First-principles data

rev-vdW-DF2 predicts that the TS geometry for migration of atomic carbon into the CoAl(110) surface terminated by both Al and Co (1.5 carbon atoms nm⁻², on the path linking the energetically preferred surface and subsurface (to 2.15 Å depth) positions) has a C vibrational frequency (lower of two transverse modes, frozen lattice) of 640 1/cm and a frozen-host vibration frequency of the carbon atom for the harder of its two modes transverse to the path of 798 1/cm.

r2SCAN gives non-polar orthorhombic (Pbcn) Hf0.5Zr0.5O2 with Ge on 37.5% of the cation sites (stress-free, one quasi-random Ge12Hf10Zr10O64 cell) (remark: not checked against measurements) a calculated E_gap (counting any defect levels) of 3.68 eV.

r2SCAN predicts that As on Ga's site at the As core of the 90° Shockley partial in GaAs [F-43m] (Burgers vector 1/6⟨112⟩, line along ⟨110⟩, glide plane (111), core structure: glide set, with the double-period reconstruction, one defect per 16.0 Å of line) (remark: not checked against measurements) has an ε(+2/+1) − E_VBM in the bulk of 0.22 eV and an ε(+1/0) − E_VBM in the bulk of 0.61 eV.

LDA on r2SCAN+rVV10 geometries predicts that a short-circuited metal-ferroelectric-metal capacitor of P4mm KNbO3(001) with SrO-terminated SrIrO3(001) as the metal (17 cation planes with NbO2 outermost, SrIrO3 (Pm-3m perovskite) strained to the film's in-plane cell, sharp-interface monodomain model) (remark: the same calculation in r2SCAN+rVV10 missed its lab check; sensitive to the k-mesh; carriers spilled into the film in r2SCAN+rVV10, so barriers and fields reflect a pinned band edge, not the interface; includes any change in the interface's bonding) has an n-type Schottky barrier for P away from the electrode relative to P toward it of 0.46 eV.